DFT results

1. Co$_{7}$Ni$_{5}$ (No. 25): N12 net magnetic moment 1.1 μB/atom
2. Mn3GeN2 (P63/mmc): PBEsol net magnetic moment 0.7 μB/atom
3. CrTeBr (No. 160): r2SCAN+rVV10 net magnetic moment 1.0 μB/atom
4. ScMnSnN (P-6m2): PBEsol net magnetic moment 0.8 μB/atom
5. Y2CoNi3Si4 (P-4m2): MS-PBEl net magnetic moment 0.1 μB/atom
6. γ′-Ni3Al (Pm-3m): HSE06 net magnetic moment 0.3 μB/atom; vs measured: saturation moment per atom 0.0563 μB (magnetization measurement)
7. Ag$_{2}$CrO$_{2}$ (No. 164), spins up-up-down: HSE12s net magnetic moment 0.2 μB/atom
8. K$_{2}$NaUF$_{6}$ (No. 225): PBEsol net magnetic moment 0.3 μB/atom
9. Ca$_{3}$Cr$_{2}$O$_{7}$ (No. 139): LDA (remark: not the ground state) net magnetic moment 0.3 μB/atom
10. Fe$_{3}$N$_{2}$ (No. 167), spins parallel: HSE06 net magnetic moment 2.0 μB/atom
11. V2WMn2 (R-3m), on the lattice of V2WMo2: PBEsol (remark: doubtful) net magnetic moment 0.2 μB/atom
12. K$_{4}$Co$_{7}$O$_{16}$ (No. 4): r2SCAN+rVV10 net magnetic moment 0.4 μB/atom
13. FeRu$_{2}$Ga (No. 225), at 6 GPa: r2SCAN net magnetic moment 0.8 μB/atom
14. VCrIr$_{6}$ (No. 123): PBEsol+SOC net magnetic moment 0.2 μB/atom
15. Fe$_{4}$PtPd$_{3}$ (No. 123), on the lattice of Fe4CoPd3: HISS net magnetic moment 1.8 μB/atom
16. TiMn$_{2}$ (No. 227), spins up-up-down-down: SCAN+rVV10 net magnetic moment 0.0 μB/atom